First-principles data

- wurtzite CoO(0001) with 5.7 bridging OH per nm² (a model of cobalt's native oxide) versus amorphous HfO2 with 6.7 OH per nm², initial uptake of MoO2Cl2 with no inhibitor, 10 Pa precursor partial pressure: transition-state theory on rev-vdW-DF2//r²SCAN+rVV10 (no better than guessing on published processes) (remark: this method missed its lab check on sticking probabilities; first steps on ideal surfaces, not a film's selectivity; one patch of a glass that a learned potential made; this approach missed its lab check on selectivity; this method nearly closes the oxide's gap; uptake on oxidised Co may be too high) log10 of the uptake rate on oxidised Co over that on HfO2 (250 °C) 0.0, log10 of the uptake rate on oxidised Co over that on HfO2 (400 °C) 0.1, log10 of the uptake rate on oxidised Co over that on HfO2 (550 °C) 0.4